DFT results

compound & symmetry & case & method & result \\
\hline
normal spinel magnesium orthostannate & Fd-3m, #227 & vanadium incorporated on the Sn sublattice, site fraction 1/4 & r2SCANh & calculated maximum bandgap in the neighbourhood of the Fermi energy 2.866 eV; calculated gap between the highest occupied and lowest unoccupied levels 0.676 eV; net spin magnetic moment per cell 1 μ_B; highest spin magnetic moment among all atomic sites 0.933 μ_B \\
tetragonal ordered K0.4Na0.6Cl & I4/mmm, #139 & - & DFT-PBEsol & lowest ω_opt(Γ) (< 0 if imaginary) 41.36 cm^-1; orientationally averaged electronic relative permittivity εr,∞ 2.482; directionally averaged long-wavelength refractive index 1.575; birefringence (ne − no) -0.007 \\